{"formula": "transition state of the gas-phase ligand exchange Sc(Me-amd)Cp2 + SiH2Cl2 → ScCp2Cl + SiH2ClN(C(CH3)(NCH3))(CH3)", "case": "singlet path, step 1 of 2; Me-amd: N,N'-dimethylacetamidinate", "xc": "ωB97X-D3(BJ)", "Sc-N distance (bond that the reaction breaks) [Å]": 2.24, "Sc-N Mayer bond order (bond that the reaction breaks)": 0.53, "Si-Cl distance (bond that the reaction breaks) [Å]": 2.24, "Si-Cl Mayer bond order (bond that the reaction breaks)": 0.84, "Sc-Cl distance (bond that the reaction forms) [Å]": 3.39, "Sc-Cl Mayer bond order (bond that the reaction forms)": 0.17}